Computed values

| compound | space group | method | remark | highest zone-center phonon [cm⁻¹] |
|---|---|---|---|---|
| TiSiO4 | F-43m, no. 216 | DFT (PBE) | without LO-TO splitting | 1052 |